We ran HSE06-D3(BJ)//r2SCAN+rVV10 on the reaction O-[C5H10F3Si]* + MoO2Cl2 → O-MoOCl2(O[C5H10F3Si])* at a full inhibitor layer of (dimethylamino)dimethyl(3,3,3-trifluoropropyl)silane (bound by SiMe2(C2H4CF3)(NMe2) + H* → SiC5H10F3* + C2H7N; 2.1 per nm²), less one molecule per cell, on amorphous SiO2 with 4.1 OH/nm² (simulation cell cross-section 1.45 nm²) (remark: not checked against measurements; one patch of a glass that a learned potential made; the slab has a lower form) and found that its transition-state energy (relative to the separated reactants) is 0.85 eV, its activation barrier (from the adsorbed state) is 1.72 eV and its reaction energy (from the separated reactants to the adsorbed products) is -0.68 eV.
We ran transition-state theory on r2SCAN+rVV10 on tetrakis(dimethylamido)hafnium adsorbed on a full inhibitor layer of (dimethylamino)trimethylsilane (bound by SiMe3(NMe2) + H* → SiC3H9* + C2H7N; 2.8 per nm²), less one molecule per cell, on wurtzite CoO(0001) with 5.7 bridging OH per nm² (a model of cobalt's native oxide) (1.40 nm² cell, gas at 10 Pa) (remark: not checked against measurements; with estimated vibrations) and found that its log10 of the equilibrium fractional coverage by the intact molecule, ignoring reactions (250 °C) is -13.0.
We ran transition-state theory on optB88-vdW//r2SCAN+rVV10 on the reaction Ru(tmm)(CO)3 → C7H5O3Ru* + H* (by C-H scission; Ru(tmm)(CO)3 = tricarbonyl(trimethylenemethane)ruthenium) at a full inhibitor layer of FC6H4NH2 (bound by FC6H4NH2 → C6H5NF* + ½ H2; 2.5 per nm²) on pristine Ru(0001) (at a gas pressure of 10 Pa, in a 1.57 nm² simulation cell) (remark: not checked against measurements; from a constrained structure, not a true saddle; the top may be a constrained point on the way into the layer; with estimated vibrations) and found that its log10 of the rate constant of the reaction from the adsorbed state in s⁻¹ (250 °C) is -3.5, its log10 of the reverse rate constant in s⁻¹ (250 °C) is 6.1 and its log10 of the reaction probability per collision (250 °C) is -14.5.
When the reaction Hf(NMe2)4 → Hf(NMe2)3* + NMe2* (Hf(NMe2)4 = tetrakis(dimethylamido)hafnium) at a full inhibitor layer of butanethiol (bound by BuSH → C4H9S* + ½ H2; 5.3 per nm²) on (2×1)-O/W(110) with 1/2 ML of O at 3-fold sites (simulation cell cross-section 1.70 nm²) is calculated with rev-vdW-DF2//r2SCAN+rVV10 (remark: not checked against measurements; from a constrained structure, not a true saddle), the transition-state energy (relative to the separated reactants) is 6.03 eV and the activation barrier (from the adsorbed state) is 6.53 eV.
When the reaction N-H* + MoOCl4 → N-MoCl4(OH)* on (111) face of TiN with a complete NH adlayer in the bulk-continuation nitrogen sites (simulation cell cross-section 0.93 nm²) is calculated with RPBE//r2SCAN+rVV10 (remark: r2SCAN+rVV10 missed its lab check on barriers; crowded by its periodic images; the adsorbed molecule is an ion), the activation barrier (from the adsorbed state) is 1.71 eV.
When the reaction Ru(EtCp)2 → Ru(EtCp)* + EtCp* (Ru(EtCp)2 = bis(ethylcyclopentadienyl)ruthenium) on hydroxylated hexagonal La2O3(0001), with 10.0 OH per nm² (1.20 nm² cell, gas at 10 Pa) is calculated with transition-state theory on ωB97M-V//r2SCAN+rVV10 (remark: r2SCAN+rVV10 missed its lab check on sticking probabilities; crowded by its periodic images; the saddle covers only part of the step; the slab has a lower form; the surface has many forms, and lower ones may exist; with estimated vibrations), the log10 of the rate constant of the reaction from the adsorbed state in s⁻¹ (250 °C) is -16.7.
We ran optB88-vdW//r2SCAN+rVV10 on tricarbonyl(trimethylenemethane)ruthenium adsorbed on a full inhibitor layer of aniline (bound by aniline → C6H6N* + ½ H2; 3.7 per nm²), less one molecule per cell, on pristine Cu(110) (simulation cell cross-section 1.08 nm²) (remark: not checked against measurements) and found that its molecular adsorption energy (negative if bound) is -0.85 eV.
When bis(ethylbenzene)molybdenum adsorbed on amorphous WO3 with 4.1 OH per nm² (a model of tungsten's native oxide) (1.46 nm² cell) is calculated with transition-state theory on r2SCAN+rVV10 (remark: not checked against measurements; an electron probably moves on adsorption; one patch of a glass that a learned potential made; the adsorbed molecule is an ion), the Arrhenius activation energy of molecular desorption (250 °C) is 1.60 eV, the log10 of the prefactor of molecular desorption in s⁻¹ (250 °C) is 18.3, the log10 of the rate constant of molecular desorption in s⁻¹ (150 °C) is -0.8, the log10 of the rate constant of molecular desorption in s⁻¹ (250 °C) is 2.9, the log10 of the rate constant of molecular desorption in s⁻¹ (350 °C) is 5.3 and the log10 of the rate constant of molecular desorption in s⁻¹ (450 °C) is 7.1.
When the reaction Ir(MeCp)(chd) → Ir(MeCp)* + chd (Ir(MeCp)(chd) = (1,3-cyclohexadiene)(methylcyclopentadienyl)iridium) on a-Si3N4 with 4.3 NH2/nm² and 4.3 NH/nm² (simulation cell cross-section 1.16 nm²) is calculated with r2SCAN+rVV10 (remark: its edge-sharing tetrahedra may be unusually reactive; one patch of a glass that a learned potential made; the slab has a lower form), the length of the new Ir-N bond in the product is 2.15 Å.
When bis(ethylcyclopentadienyl)ruthenium adsorbed on a full inhibitor layer of trimethoxy(propyl)silane (bound by Si(nPr)(OMe)3 → SiC6H15O3* + ½ H2; 1.4 per nm²), less one molecule per cell, on pristine Co(0001) (at a gas pressure of 10 Pa, in a 1.47 nm² simulation cell) is calculated with transition-state theory on r2SCAN+rVV10 (remark: not checked against measurements; with estimated vibrations), the log10 of the equilibrium fractional coverage by the intact molecule, ignoring reactions (250 °C) is -1.5.
We ran rev-vdW-DF2//r2SCAN+rVV10 on the reaction Mo(cht)(CO)2* + H2 → MoH(CO)2(cht·H)* on Mo(cht)(CO)3-dosed a-HfO2, 6.7 OH/nm², i.e. Mo(cht)(CO)3 → Mo(cht)(CO)2* + CO (simulation cell cross-section 1.19 nm²) (remark: not checked against measurements; a barrierless path may exist; a lower path may exist; one patch of a glass that a learned potential made; the precursor's own reaction is doubtful; the reference surface relaxed to a lower form; the saddle may be that of another motion; the surface rearranged as it relaxed) and found that its activation barrier (from the adsorbed state) is 1.66 eV and its transition-state energy (relative to the separated reactants) is 1.57 eV.
When the reaction O-H* + ZnEt2 → O-ZnEt* + C2H6 (ZnEt2 = diethylzinc) at a full inhibitor layer of aniline (bound by aniline + OH* → C6H6N* + H2O; 4.5 per nm²), less one molecule per cell, on amorphous Al2O3 with 7.2 OH/nm² (at a gas pressure of 10 Pa, in a 1.11 nm² simulation cell) is calculated with transition-state theory on r2SCAN+rVV10 (remark: not checked against measurements; one patch of a glass that a learned potential made; the slab has a lower form; with estimated vibrations), the log10 of the reverse rate constant in s⁻¹ (250 °C) is -3.4 and the log10 of the reaction probability per collision (250 °C) is -8.4.
When the reaction O-H* + WF6 → O-WF5* + HF on disordered RuO2 layer on Ru(0001), with 3.8 OH per nm² (a model of ruthenium's native oxide) (at a gas pressure of 10 Pa, in a 1.57 nm² simulation cell) is calculated with transition-state theory on rev-vdW-DF2//r2SCAN+rVV10 (remark: this method missed its lab check on sticking probabilities; a lower path may exist; includes a rearrangement of the surface; its electronic state is in doubt; one patch of a glass that a learned potential made; other bonds change too), the log10 of the net rate per site in s⁻¹, ignoring competing reactions (150 °C) is -0.8.
We ran transition-state theory on r2SCAN+rVV10 on the reaction InCp → In* + C5H5* (InCp = (cyclopentadienyl)indium) at a full inhibitor layer of (dimethylamino)trimethylsilane (bound by SiMe3(NMe2) → SiC5H14N* + ½ H2; 2.0 per nm²) on bare Mo(110) (1.54 nm² cell, gas at 10 Pa) (remark: not checked against measurements; a higher saddle may lie on the way; from a constrained structure, not a true saddle; the inhibitors move aside, over an unknown barrier; the top may be a constrained point on the way into the layer; with estimated vibrations) and found that its log10 of the prefactor of the reaction from the adsorbed state in s⁻¹ (250 °C) is 12.1 and its log10 of the rate constant of the reaction from the adsorbed state in s⁻¹ (250 °C) is 7.0.
When the reaction [C6H5N]H* + MoO2Cl2 → [C6H5N]MoOCl2(OH)* at a full inhibitor layer of aniline (bound by aniline → C6H6N* + H*; 3.6 per nm²) on unpassivated (111)-oriented CoSi2 with a terminal Si-Co-Si trilayer (simulation cell cross-section 1.10 nm²) is calculated with optB88-vdW//r2SCAN+rVV10 (remark: not checked against measurements; an unconfirmed saddle), the transition-state energy (relative to the separated reactants) is 0.91 eV and the activation barrier (from the adsorbed state) is 1.65 eV.
We ran HSE06-D3(BJ)//r2SCAN+rVV10 on the reaction O-[C4H12NSi]* + Ru(EtCp)2 → O-Ru(EtCp)* + [C4H12NSi]EtCp (Ru(EtCp)2 = bis(ethylcyclopentadienyl)ruthenium) at a full inhibitor layer of bis(dimethylamino)dimethylsilane (bound by SiMe2(NMe2)2 + H* → SiC4H12N* + C2H7N; 2.0 per nm²), less one molecule per cell, on OH-terminated a-MoO3 (4.1 OH/nm²) as a model for molybdenum native oxide (simulation cell cross-section 1.46 nm²) (remark: not checked against measurements; from a constrained structure, not a true saddle; its electronic state is in doubt; one patch of a glass that a learned potential made) and found that its transition-state energy (relative to the separated reactants) is 2.86 eV.